{"compound": "clean Co(0001)", "system": "HfI4 adsorbed, 0.84 nm² periodic slab, gas held at 10 Pa", "method": "transition-state theory on r2SCAN+rVV10", "log10 of the equilibrium fractional coverage by the intact molecule, ignoring reactions (250 °C)": 0.0}
{"compound": "monoclinic (P21/c) ZrO2 with Gd on 6.25% of the cation sites and compensating vacancies on 1.56% of the O sites", "system": "clamped to the polar phase's (001) plane at +1% biaxial strain, in its own lowest orientation, one quasi-random Zr30Gd2O63 cell", "method": "PBEsol", "remark": "not checked against measurements", "mean static permittivity (at fixed strain)": 20.9, "static permittivity normal to the film (at fixed strain, with its long axis along the film's normal and its twofold axis in the film's plane)": 17.6, "mean optical permittivity": 5.23, "lowest principal static permittivity (at fixed strain)": 17.3, "middle principal static permittivity (at fixed strain)": 22.3, "highest principal static permittivity (at fixed strain)": 23.2}
{"compound": "In2O3 (Ia-3) with Sc on 3.12% of the In sites (9.5×10²⁰ cm⁻³)", "system": "periodic array of neutral dopants, site beside 6 O, at the undoped r2SCAN lattice, site symmetry 2, no spin-orbit coupling", "method": "r2SCAN", "remark": "not checked against measurements; another form is close in energy, and other methods may prefer it", "shift of the valence band edge on doping (aligned at the host's cores) [eV]": -0.002, "spectral weight kept by the valence band edge [%]": 96, "share of the valence band edge on Sc [%]": 0.1, "shift of the conduction band edge on doping (aligned at the host's cores) [eV]": 0.094, "spectral weight kept by the conduction band edge [%]": 98, "share of the conduction band edge on Sc [%]": 0.6}
{"compound": "hydroxyl-covered α-Al₂O₃(0001) surface bearing 15.3 bridging OH groups nm⁻²", "system": "reaction OH* + aniline → NHPh* + H2O (surface group's replacement), 1.37 nm² simulation cell", "method": "transition-state theory on rev-vdW-DF2//r2SCAN+rVV10", "remark": "not checked against measurements; a higher saddle may lie on the way; a lower path may exist; the product isn't quite the equation's; the products lie above the transition state", "log10 of the rate constant of crossing the barrier in s⁻¹ (from the adsorbed state, 100 °C)": -20.3, "log10 of the rate constant of crossing the barrier in s⁻¹ (from the adsorbed state, 200 °C)": -13.2, "log10 of the rate constant of crossing the barrier in s⁻¹ (from the adsorbed state, 300 °C)": -8.6, "log10 of the rate constant of crossing the barrier in s⁻¹ (from the adsorbed state, 400 °C)": -5.3}
{"compound": "structurally amorphous Sc₈₀Al₂₀", "system": "melted and then quenched", "method": "PBEsol", "remark": "a learned potential made the glass", "density [g/cm³]": 3.09}
{"compound": "L12 Al₃Sc", "system": "Mo on the Sc site", "method": "r2SCAN", "remark": "not checked against measurements", "isotropic principal value of the elastic dipole (positive if it expands the crystal) [eV]": -6.3}
{"compound": "amorphous Ga-Zn oxide (Ga:Zn = 1:5)", "system": "H atom (neighbours Ga at 1.66 Å (which has 3 O), Zn at 1.71 Å (3 O); nearest O at 2.68 and 2.71 Å) at an O vacancy holding two H (charge 0; as two H on metals; the missing O was bonded to 2 Ga and 1 Zn; nearest metals Ga at 1.7 Å, Zn at 1.9 Å, Ga at 2.9 Å, Zn at 3.4 Å and Zn at 3.6 Å)", "method": "LAK on r2SCAN geometries", "remark": "such values missed their lab check, which had only other elements; a learned potential made the glass; includes a lasting rearrangement of the glass", "quadrupole coupling C_Q of ²H [MHz]": 0.060, "field-gradient asymmetry η": 0.61}
{"compound": "amorphous phase of In-Ga-Zn-O with 3:1:1 cation stoichiometry", "system": "O atom (bonded to 1 In and 2 Ga at 1.83 to 2.07 Å), pristine, quenched model 3", "method": "HSE06 on r2SCAN geometries", "remark": "such values missed their lab check; a learned potential made the glass", "quadrupole coupling C_Q of ¹⁷O [MHz]": 4.91}
{"compound": "m-HfO₂(001) with 7.6 bridging OH nm⁻², after Cl substitution of 1.9 OH nm⁻²", "system": "in-plane supercell area: 1.05 nm2", "method": "r2SCAN+rVV10", "shift of the vacuum level from the unmodified surface (against the potential deep in the slab) [eV]": 0.24}
{"compound": "amorphous phase of In-Ga-Zn-O with 2:1:1 cation stoichiometry", "system": "In atom (bonded to 5 O; 3.91 Å from the defect) at interstitial H (charge -1; as a hydroxyl; nearest metals Zn at 2.1 Å, Zn at 2.3 Å, Ga at 2.3 Å, In at 2.7 Å and In at 3.0 Å)", "method": "r2SCAN", "remark": "such values missed their lab check, which had only other elements; a learned potential made the glass; it may ionize in a larger cell; metals trap two of the electrons, and in HSE06 such forms are almost never as stable as charge +1", "quadrupole coupling C_Q of ¹¹⁵In [MHz]": 220, "field-gradient asymmetry η": 0.68}
{"compound": "clean Cu(111)", "system": "reaction HfCp2Cl2 → Hf(C5H5)2Cl* + Cl* (HfCp2Cl2 = dichlorobis(cyclopentadienyl)hafnium) at a full inhibitor layer of acetylacetone (enol) (bound by Hacac → C5H7O2* + ½ H2; 2.7 per nm²), less one molecule per cell,, 1.48 nm² periodic slab model", "method": "optB88-vdW//r2SCAN+rVV10", "remark": "not checked against measurements; the inhibitors move aside, over an unknown barrier", "reaction energy (from the separated reactants to the adsorbed products) [eV]": -0.37}
{"compound": "gaseous RuF", "method": "ωB97M-V//PBE0-D3(BJ)", "remark": "spin-orbit coupling is treated only roughly", "ground-state spin multiplicity": 4}
{"compound": "free-standing Hf₀.₅Zr₀.₅O₂ slab (parent phase: polar orthorhombic Pca21, orientation: (010), cation layers: 6)", "system": "polarization along c, alternating Hf/Zr cation planes, 2×1 cell, bare surfaces", "method": "r2SCAN+rVV10", "remark": "not checked against measurements", "mean bond length of O bound to 2 cations (at the surface) [Å]": 1.97, "mean Bader charge of O bound to 2 cations (at the surface) [e]": -1.22, "mean bond length of O bound to 3 cations (at the surface) [Å]": 2.12, "mean Bader charge of O bound to 3 cations (at the surface) [e]": -1.35, "mean bond length of O bound to 4 cations (at the surface) [Å]": 2.22, "mean Bader charge of O bound to 4 cations (at the surface) [e]": -1.37}
{"compound": "Ru(0001) with a quarter monolayer of atomic oxygen adsorbed at hcp hollows in a (2×2) arrangement", "system": "surface Ru atom (bonded to 9 Ru, and to S of the adsorbate; 1.1 Å below the adsorbate-free surface's top heavy atom) beside intact adsorbed BuSH, adsorbed at a surface density of 0.99 × 10¹⁴ per cm²", "method": "r2SCAN ΔSCF on r2SCAN+rVV10 geometries", "remark": "its lab check passed, but had no case like this", "core-level Ru 3d5/2 binding energy (from the Fermi level, calibrated to one measured line) [eV]": 279.64, "core-level Ru 3d5/2 binding-energy shift (relative to the substrate's own line) [eV]": -0.35, "initial-state part of the Ru 3d5/2 shift (relative to the substrate's own line) [eV]": -0.36, "final-state (screening) part of the Ru 3d5/2 shift (relative to the substrate's own line) [eV]": 0.01}
{"compound": "gaseous Ta(NtBu)(OH)", "system": "name: (tert-butylimido)(hydroxo)tantalum", "method": "binary-encounter-Bethe (BEB) theory on Hartree-Fock orbitals with an ωB97M-V threshold", "remark": "not checked against measurements; Hartree-Fock's electronic state may differ from DFT's; spin-contaminated", "peak total electron-impact ionization cross section [Å²]": 19.7, "electron energy at the peak of the ionization cross section [eV]": 72}
{"compound": "α-cristobalite SiO₂(101) surface with 4.9 single silanol groups per nm²", "system": "C atom (in a molecule with no bond to the surface; bonded to 2 H and 2 C) of intact adsorbed (2,4-dimethylpentadienyl)(ethylcyclopentadienyl)ruthenium, adsorbed at a surface density of 0.61 × 10¹⁴ per cm²", "method": "HSE06 ΔSCF on r2SCAN+rVV10 geometries", "remark": "not checked against measurements", "core-level C 1s binding-energy shift (relative to C bonded to 2 H and 2 C in gaseous Ru(EtCp)(dmpd)) [eV]": 0.05}